{"formula": "amorphous SiO₂ with 4.1 OH groups/nm²", "case": "O atom (in C12H28HfO4; bonded to C and Hf; O-C 1.41 Å, O-Hf 1.94 Å) of reacted Hf(OiPr)4 (split into C9H21HfO3 (on O) and C3H7O (on Si)), adsorption density 0.34 nm⁻²", "xc": "HSE06 ΔSCF on r2SCAN+rVV10 geometries", "remark": "its lab check passed, but had no case like this; one small patch, and a learned potential made the glass; the surface is metastable, as it has a lower form; other products may be lower", "core-level O 1s binding energy (from the vacuum level of the adsorbate-free surface, calibrated to one measured line) [eV]": 535.68, "core-level O 1s binding-energy shift (relative to the substrate's own line) [eV]": -2.49}
{"formula": "amorphous HfO₂ with 6.7 OH groups/nm²", "case": "surface O atom (bonded to H and 3 Hf; 2.5 Å below the adsorbate-free surface's top heavy atom) beside intact adsorbed SiMe2Cl2, adsorption density 0.84 nm⁻²", "xc": "r2SCAN ΔSCF on r2SCAN+rVV10 geometries", "remark": "its lab check passed, but had no case like this; one small patch, and a learned potential made the glass; at best metastable, as a reacted form is lower; a bond of the surface opens", "core-level O 1s binding energy (from the vacuum level of the adsorbate-free surface, calibrated to one measured line) [eV]": 536.99, "core-level O 1s binding-energy shift (relative to the substrate's own line) [eV]": 2.64, "initial-state part of the O 1s shift (relative to the substrate's own line) [eV]": 1.72, "final-state (screening) part of the O 1s shift (relative to the substrate's own line) [eV]": 0.92}
{"formula": "hydroxylated monoclinic ZrO2(-111), with 4.5 bridging OH per nm²", "case": "surface O atom (bonded to H and Zr, and to Si of the adsorbate; 0.4 Å above the adsorbate-free surface's top heavy atom) beside intact adsorbed SiF4, coverage 0.75 per nm²", "xc": "PBEsol ΔSCF on r2SCAN+rVV10 geometries", "remark": "its lab check passed, but had no case like this; a bond of the surface opens", "core-level O 1s binding energy (from the vacuum level of the adsorbate-free surface, calibrated to one measured line) [eV]": 537.29, "core-level O 1s binding-energy shift (relative to the substrate's own line) [eV]": 2.46}
{"formula": "fluorinated wurtzite ZnO(10-10), with 11.9 F per nm²", "case": "surface O atom (bonded to 4 Zn; 1.7 Å below the adsorbate-free surface's top heavy atom) beside reacted hexafluoroacetylacetone (enol) (split into C5HF6O2 (on Zn) and H (on O)), coverage 0.75 per nm²", "xc": "PBEsol ΔSCF on r2SCAN+rVV10 geometries", "remark": "its lab check passed, but had no case like this; the surface is metastable, as it has a lower form; other products may be lower", "core-level O 1s binding energy (from the vacuum level of the adsorbate-free surface, calibrated to one measured line) [eV]": 537.00, "core-level O 1s binding-energy shift (relative to the substrate's own line) [eV]": -0.19}
{"formula": "bare α-Al2O3(0001)", "case": "surface O atom (bonded to 2 Al, and to Si of the adsorbate; 0.3 Å above the adsorbate-free surface's top heavy atom) beside intact adsorbed SiH2(NMe2)2, coverage 0.73 per nm²", "xc": "r2SCAN ΔSCF on r2SCAN+rVV10 geometries", "remark": "its lab check passed, but had no case like this; partly dissociated, with a bond stretched by over 18%; a bond of the surface opens", "core-level O 1s binding energy (from the vacuum level of the adsorbate-free surface, calibrated to one measured line) [eV]": 536.77, "core-level O 1s binding-energy shift (relative to the substrate's own line) [eV]": 1.43, "initial-state part of the O 1s shift (relative to the substrate's own line) [eV]": 1.35, "final-state (screening) part of the O 1s shift (relative to the substrate's own line) [eV]": 0.08}
{"formula": "(001)-oriented anatase TiO₂ after surface hydroxylation (4.7 × 10¹⁴ terminal OH groups/cm²)", "case": "O atom (in C3H8O2Ti; bonded to C and Ti) of the adsorbed product of the step (O)2Ti(OiPr)2* + H2O → (O)2Ti(OH)(OiPr)* + iPrOH (earlier: Ti(OiPr)4 binds at O-H and loses OiPr as iPrOH, then the grafted group loses OiPr as iPrOH to another O-H), adsorption density 0.78 nm⁻²", "xc": "PBEsol ΔSCF on r2SCAN+rVV10 geometries", "remark": "its lab check passed, but had no case like this; the real surface's full reconstruction is left out; the product may have lower forms", "core-level O 1s binding energy (from the vacuum level of the adsorbate-free surface, calibrated to one measured line) [eV]": 536.57, "core-level O 1s binding-energy shift (relative to the substrate's own line) [eV]": 0.89}